We ran r²SCAN on monoclinic Y₃Te₂S₂ (C2/m) and found that its electronic density of states near the Fermi level (within about 0.2 eV) is 0.370 states/eV per atom. When rhombohedral In₃Te₂ (R3̄m) is calculated with r²SCAN, the electronic density of states near the Fermi level (within about 0.2 eV) is 0.319 states/eV per atom. When MoN (P63/mmc) (-1.5% biaxial strain in the (11-20) plane, other dimensions held) is calculated with PBEsol, the electronic density of states near the Fermi level (within about 0.2 eV) is 0.361 states/eV per atom, the strain energy per atom is 13.67 meV/atom and the avg. in-plane stress (+ = tension) is -15.47 GPa. We ran PBEsol on tetragonal HfRu₅Al₄ (P4/mmm) (pressurized to 5 GPa) and found that its electronic density of states near the Fermi level (within about 0.2 eV) is 0.762 states/eV per atom. When monoclinic WMnSe₄ (C2/m) is calculated with LDA, the electronic density of states near the Fermi level (within about 0.2 eV) is 0.656 states/eV per atom, the electron spin polarization in an energy window around E_F is -1.23 % and the maximum spin magnetic moment on a single atom is 2.457 μB. When tetragonal Ti₂Co₃Ni₂Al₃ (P4mm) is calculated with PBEsol (remark: doubtful: the run may have ended in a false, metastable or unconverged electronic or spin state), the electronic density of states near the Fermi level (within about 0.2 eV) is 0.797 states/eV per atom and the maximum spin magnetic moment on a single atom is 0.000 μB. When tetragonal LuPt₂Al₂ (P4/nmm) is calculated with LDA (remark: doubtful), the electronic density of states near the Fermi level (within about 0.2 eV) is 0.463 states/eV per atom. We ran r²SCAN on rhombohedral Sc₄AuCu₂Zn (R3̄m) and found that its electronic density of states near the Fermi level (within about 0.2 eV) is 0.667 states/eV per atom, its Voigt–Reuss–Hill shear modulus is 43.77 GPa, its Young's modulus (Voigt–Reuss–Hill average) is 114.1 GPa, its single-crystal elastic constant C11 is 164.6 GPa, its single-crystal elastic constant C12 is 67.92 GPa and its single-crystal elastic constant C13 is 58.69 GPa. When FePt2Zn (P4/mmm) (-1.2% biaxial strain in the (001) plane) is calculated with PBEsol, the electronic density of states near the Fermi level (within about 0.2 eV) is 0.485 states/eV per atom, the average v_F is 5.704 10⁵ m/s, the electron spin polarization in an energy window around E_F is -36.52 %, the maximum spin magnetic moment on a single atom is 2.936 μB, the μ_orb of the most magnetic element is 0.069 μB and the strain energy per atom is 3.466 meV/atom. When trigonal Ga₇Bi₂ (P3̄1m) is calculated with r²SCAN, the electronic density of states near the Fermi level (within about 0.2 eV) is 0.444 states/eV per atom. When rhombohedral CoCu₆ (R3̄) is calculated with PBEsol, the electronic density of states near the Fermi level (within about 0.2 eV) is 0.728 states/eV per atom, the electron spin polarization in an energy window around E_F is -53.57 %, the Voigt–Reuss–Hill shear modulus is 65.35 GPa, the Young's modulus (Voigt–Reuss–Hill average) is 174.2 GPa, the single-crystal elastic constant C11 is 286.9 GPa and the single-crystal elastic constant C12 is 128.8 GPa. We ran PBEsol on tetragonal Ti₅Ru₃ (P4/mmm) and found that its electronic density of states near the Fermi level (within about 0.2 eV) is 0.700 states/eV per atom, its Voigt–Reuss–Hill shear modulus is 97.10 GPa, its Young's modulus (Voigt–Reuss–Hill average) is 249.2 GPa, its single-crystal elastic constant C11 is 376.4 GPa, its single-crystal elastic constant C12 is 102.0 GPa and its single-crystal elastic constant C13 is 115.5 GPa. We ran OFR2 on cubic MgScIr₄ (F4̄3m) (uniaxially strained by +0.5% along [111]) and found that its electronic density of states near the Fermi level (within about 0.2 eV) is 0.874 states/eV per atom. We ran WC on tetragonal MnFe₅Co₂ (I4/mmm) and found that its electronic density of states near the Fermi level (within about 0.2 eV) is 0.925 states/eV per atom, its electron spin polarization in an energy window around E_F is 35.12 % and its maximum spin magnetic moment on a single atom is 2.376 μB. When PbSi3C2Ge2 (P-4m2) (on the lattice of SnSi3C2Ge2) is calculated with r²SCAN, the electronic density of states near the Fermi level (within about 0.2 eV) is 0.161 states/eV per atom. When rhombohedral phosphorus (ε_biax = -1% in the (0001) plane) is calculated with HSE12s, the electronic density of states near the Fermi level (within about 0.2 eV) is 0.140 states/eV per atom. When rhombohedral Ni₂Se₃ (R3̄) ((0001) biaxial strain, ε_∥ = -1.5%, ε_⊥ = 0) is calculated with rMS-RPBEl, the electronic density of states near the Fermi level (within about 0.2 eV) is 0.586 states/eV per atom. When orthorhombic Mn₃Co₅ (Pmm2) (ε_biax = +1.5% in the (001) plane) is calculated with r²SCAN, the electronic density of states near the Fermi level (within about 0.2 eV) is 1.102 states/eV per atom, the electron spin polarization in an energy window around E_F is -18.25 % and the maximum spin magnetic moment on a single atom is 3.123 μB. We ran r²SCAN on tetragonal Ca₂Mo₂NO₅ (P4/mmm) and found that its electronic density of states near the Fermi level (within about 0.2 eV) is 0.230 states/eV per atom. When tetragonal NbSiSe (P4/nmm) is calculated with r2SCAN+rVV10, the electronic density of states near the Fermi level (within about 0.2 eV) is 0.393 states/eV per atom. We ran LDA on tetragonal Co₂Pt₂PdNi (P4mm) (ε_biax = -0.75% in the (001) plane) and found that its electronic density of states near the Fermi level (within about 0.2 eV) is 1.146 states/eV per atom, its electron spin polarization in an energy window around E_F is -51.98 % and its maximum spin magnetic moment on a single atom is 1.846 μB. We ran GFN1-xTB (tight binding) on ZrS (P4/nmm) (-3% biaxial strain in the (110) plane) and found that its electronic density of states near the Fermi level (within about 0.2 eV) is 3.559 states/eV per atom, its average v_F is 0.883 10⁵ m/s and its avg. in-plane stress (+ = tension) is -4.549 GPa. When tetragonal TiAg (P4/mmm) is calculated with SG4, the electronic density of states near the Fermi level (within about 0.2 eV) is 1.224 states/eV per atom, the average v_F is 3.902 10⁵ m/s, the Voigt–Reuss–Hill shear modulus is 39.95 GPa, the Young's modulus (Voigt–Reuss–Hill average) is 108.4 GPa, the single-crystal elastic constant C11 is 154.3 GPa and the single-crystal elastic constant C12 is 112.1 GPa. When trigonal SnGe₄Pb (P3m1) is calculated with PBEsol, the electronic density of states near the Fermi level (within about 0.2 eV) is 0.125 states/eV per atom.